[optB86b-vdW] Ac2BiI2 (R3m): energy of formation = -1.2 eV per atom
[VASP (PBEsol with hybrid band edges)] CuI–CuBr alloy (20% CuBr) doped with Li to 10^16.5 cm⁻³ and grown at 280 °C at anion share 1: log10 of the holes per cm³ = 18.99, log10 of the compensating charge per cm³ = 17.6
[our DFT code (PBE)] Al3Li with 2.4% V for Li: antiphase boundary energy on the glide plane = 142 mJ/m², antiphase boundary energy on the cross-slip plane = 69 mJ/m², change of the lattice constant by the solute = -0.452 %
[r2SCAN] PbSbF5 (Pbcm): net moment = 0.0 μB per atom
[r2SCAN] Hf10ScN12 (C2/m), (110) face: surface energy = 2.1 J/m²
[PBE] GaCu2Sr (R-3m), (0001) face: surface energy = 0.7 J/m²
[the learned potential PET-MAD, at its own relaxed structure and not DFT's] SnLaCsH (Cmcm): volume in a learned potential, at its own relaxed structure = 32.06 Å³ per atom, formation energy in a learned potential, at its own relaxed structures = -0.528 eV per atom, energy above rivals in a learned potential, at its own relaxed structures = 108 meV per atom
[r2SCAN] GaPtCa2C6 (P-6m2): density = 5.02 g/cm³, energy above competing phases = -27 meV/atom, cohesive energy = 6.23 eV/atom, states at Fermi level = 0.38 per eV per atom
[r2SCAN+rVV10] BiSCl (R-3m): density = 5.86 g/cm³, energy above competing phases = 95 meV/atom, cohesive energy = 3.05 eV/atom [measured: BiSCl (Pnma): density 6.04 g/cm³ (298 K, X-ray)]
[PBEsol Born-Oppenheimer dynamics] Si knocked out of Si at −1% strain: displacement threshold = 8.58 eV
[r2SCAN] Os4B5 (P-6m2): net moment = 0.0 μB per atom
[r2SCAN] Pd6YCa (P4/mmm): energy of formation = -0.7 eV per atom
[VASP (PBEsol)] GaAs doped to 10^15.4 cm⁻³ with beryllium and grown at 480 °C with the anion chemical potential a fraction 0.8 of the way from the anion-poor to the anion-rich limit (remark: an upper limit): log10 of the compensating charge per cm³ = 12
[r2SCAN+rVV10] Rh3HfB (Pm-3m): energy of formation = -0.8 eV per atom
[r2SCAN] thortveitite-type Ca2As2O7: net moment = 0.0 μB per atom
[PET-MAD] Rh2Sb (Pnma), (100) face: adsorption energy of whole H2 by a learned potential, which relaxed the structures = -0.77 eV
[HSE06 defect energies] GaSe, doped with 10^17.5 cm⁻³ Cd, grown at 600 °C with anion share 1: acceptor level = 0.256 eV
[our DFT code (PBEsol)] SiO2: α-quartz with 1 C, 2 O and 1 H added, and 1 Si removed, in charge state +1, structure 526f69: energy from the start = -0.44 eV
[VASP (PBEsol)] CdTe–ZnTe alloy (10% ZnTe) doped with Li to 10^20.6 cm⁻³, grown at 1000 °C, anion share 1 and a hydrogen partial pressure of 10^0 bar, with a post-growth anneal at 600 °C: log10 of the holes per cm³ = 20.08, acceptor level = 0.0493 eV, log10 of the compensating charge per cm³ = 19.84, log10 of the solubility per cm³ = 21.39, supersaturation = -0.136 eV
[r2SCAN+rVV10] Cs2IBr (Pmma): volume = 43 Å³ per atom
[Quantum ESPRESSO (PBE, equivalent core)] H2N–Si–O–Si–CN dimers at +0.5% strain: N 1s shift = -0.20 eV, Si 2p shift of the left atom = 1.39 eV, Si 2p shift of the right atom = 1.61 eV
[r2SCAN] B2 AlRh (Pm-3m), (210) face: surface energy = 2.4 J/m²
[r2SCAN+rVV10] La3AsS3 (C2): energy of formation = -2.4 eV per atom
[r2SCAN] PbPd2Dy5 (I4/mcm), H_i (remark: 4f moments left out): binding energy of one added H atom = 1.23 eV, volume that one added H atom takes up = 0.1 Å³, change of the cell's net moment with one H atom added = 0.00 μB